Calculated properties

DFT (r2SCAN) predicts that Ta4Pt4Si3Ge in Pm has a mean separation ⟨d⟩ between silicon and its 9 closest neighbors of 2.603 Å and a mean separation ⟨d⟩ between germanium and its 9 closest neighbors of 2.646 Å.